According to transition-state theory on r²SCAN+rVV10 (no better than guessing on published processes), the initial uptake of HfCl4 after the inhibitor pivalic acid (100 Pa; a layer with a one-molecule gap in each cell wherever it stays) on clean Cu(111) surface versus an a-SiO2 surface with 4.1 OH groups per nm² (precursor partial pressure 10 Pa) (remark: this method missed its lab check on sticking probabilities; first steps on ideal surfaces, not a film's selectivity; one patch of a glass that a learned potential made; the slab has a lower form; this approach missed its lab check on selectivity; uptake on Cu(111) is rough; uptake on SiO2 may be too low) has a log10 uptake rate on Cu(111) minus log10 uptake rate on SiO2 at 150 °C of 0.0 and a log10 uptake rate on Cu(111) minus log10 uptake rate on SiO2 at 250 °C of 0.0.